Computed values

Nb [Im-3m, No. 229], freestanding nanowire (growth direction [111], diameter 0.49 nm), 3 atoms per repeat, 300 K, current along the wire by DFT-r2SCAN (remark: not checked against measurements; magnetic here, unlike the bulk, perhaps spuriously; functionals differ widely on its moments; another spin state competes) -> ballistic conductance 2.99 G₀, ballistic conductance per cross-sectional area 1.21 ×10¹⁵ S/m², ratio to the bulk's ballistic conductance per area 0.656, ratio to the bulk's conductivity (at the same constant relaxation time) 0.733, share of the ballistic conductance in the better-conducting spin channel 62 %